DFT results

RuIr7 in Fm-3m was studied in HSE06, where its density of states within about 0.4 eV of the Fermi level equals 0.725 states/eV per atom.
Ca₂CdSbBr₃ in P4/mmm was studied in mBEEF, where its density of states within about 0.4 eV of the Fermi level equals 0.198 states/eV per atom.